{"compound": "Sc₃SbO₆", "space_group": "#147", "method": "r2SCAN+D4", "D_calc [g cm⁻³]": 4.22, "energy relative to competing phases [meV atom⁻¹]": 54}
{"compound": "Na₃ScAl₂F₁₂", "space_group": "#5", "method": "r2SCAN meta-GGA", "D_calc [g cm⁻³]": 2.59, "energy relative to competing phases [meV atom⁻¹]": 53, "cohesive energy (E_coh) [eV per atom]": 5.03}
{"compound": "MnCrN₂", "space_group": "#123", "method": "r2SCAN meta-GGA", "D_calc [g cm⁻³]": 6.19, "energy relative to competing phases [meV atom⁻¹]": 1, "cohesive energy (E_coh) [eV per atom]": 4.80, "total DOS at the Fermi energy [per eV per atom]": 0.17}
{"compound": "MgRh₂O₄", "space_group": "#10", "method": "r2SCAN meta-GGA", "D_calc [g cm⁻³]": 6.44, "energy relative to competing phases [meV atom⁻¹]": 125, "cohesive energy (E_coh) [eV per atom]": 4.79}